Within r2SCAN meta-GGA, Ta3Re (Immm) is found to have a density of 17.79 g/cm³, an energy above competing phases of 16 meV/atom, a cohesive energy of 8.15 eV/atom and a states at Fermi level of 0.65 per eV per atom. Sr4Be2ZrSi3O14 (Cm) was studied in r2SCAN meta-GGA, where its density equals 4.02 g/cm³ and its cohesive energy equals 6.30 eV/atom. Pa4TiMo (P6/mmm) was studied in DFT (PBEsol), where its density equals 14.62 g/cm³ and its states at Fermi level equals 1.00 per eV per atom. Mn2NH (R-3m) was studied in r2SCAN meta-GGA, where its density equals 5.95 g/cm³, its energy above competing phases equals 72 meV/atom, its cohesive energy equals 3.70 eV/atom and its states at Fermi level equals 0.30 per eV per atom.